Crystal  Symmetry  System  Method  Remark  Result
orthorhombic Ca2OBr2  Ibam, #72  -  DFT-r2SCAN  -  computed bandgap 4.6 eV
rhombohedral ordered Ge3Sb1.5As0.5  R3m, #160  -  HSE06+D3  -  ΔHf 0.1 eV/atom
triclinic ordered Hf0.875Zr0.125O2  P1, #1  -  r2SCAN+rVV10  -  average volume per atom 11 Å³ per atom
wurtz-stannite Cu2CdSiS4  -  temperature: 600, bands: hse06, doping: 21  Boltzmann transport at a constant relaxation time (r2SCAN's bands fitted to HSE06's, with spin-orbit coupling)  -  peak thermoelectric power factor (PF) for electrons at 600 K with a constant relaxation time of 10 fs 5.5 μW/(cm K²); best-axis power factor S²σ at optimal electron doping at 600 K for a relaxation time of 10 fs 7.2 μW/(cm K²); n-type PF_best/PF_worst at 600 K and the optimal doping for the best axis 1.8; thermoelectric power for 10²¹ holes/cm³ at 600 K assuming a constant relaxation time 140 μV/K; inertial (conductivity) effective mass at 10²¹ holes/cm³ and 600 K 1.69 m₀; complexity factor Nv*K* for p-type doping of 10²¹ carriers/cm³ at 600 K 2.1
WBO4  I41/amd  temperature: 300  r2SCAN+U  without scattering by spins  phonon thermal conductivity κph in the direction where it is highest, from the Boltzmann equation with r2SCAN+U at 300 K 57.09 W m⁻¹ K⁻¹; orientation-averaged κph at 300 K with all elements monoisotopic (Boltzmann transport, r2SCAN with a Hubbard U correction) 45.92 W m⁻¹ K⁻¹; κL along a at 300 K (BTE, r2SCAN+U) 39.33 W m⁻¹ K⁻¹; b-axis lattice thermal conductivity κl at T = 300 K from Boltzmann transport theory at the r²SCAN+U level 39.33 W m⁻¹ K⁻¹; c-axis lattice thermal conductivity at 300 K from the Boltzmann transport equation with r2SCAN+U 57.09 W m⁻¹ K⁻¹
Cs2CdSnTe4  I-42m  -  r2SCAN+rVV10  -  ΔHf -0.8 eV/atom
BiAs  Fm-3m  -  r2SCAN+rVV10  -  plasma frequency along the a axis 1.04 eV; b-axis plasma energy ħω_p 1.04 eV; plasma frequency along the c axis 1.04 eV; max. eigenvalue of the ωp tensor 1.04 eV
orthorhombic KAl3GeSb2  Pnnm, #58  temperature: 300, mass of: K, mass: 133.0  Boltzmann equation in r2SCAN, with K's mass set to 133  -  r2SCAN Boltzmann-transport lattice thermal conductivity κ_lat at 300 K, averaged over x, y and z, with the mass of one element artificially changed 3.34 W m⁻¹ K⁻¹; largest principal value of the r2SCAN BTE lattice thermal conductivity tensor at 300 K with the mass of one element artificially altered 5.57 W m⁻¹ K⁻¹; κ_lat along the lowest-conductivity axis (T = 300 K, BTE, r²SCAN, mass of one atomic species changed) 1.80 W m⁻¹ K⁻¹; lattice thermal conductivity anisotropy κ_max/κ_min at 300 K with one element's mass changed (BTE, r2SCAN) 3.09; κ_lat (avg., isotopically pure, 300 K, r2SCAN-BTE, mass of one element modified) 3.41 W m⁻¹ K⁻¹; mean fractional linewidth ⟨Γ/ω⟩ at T = 300 K from the phonon BTE (r2SCAN, one element assigned a different mass) 0.93 %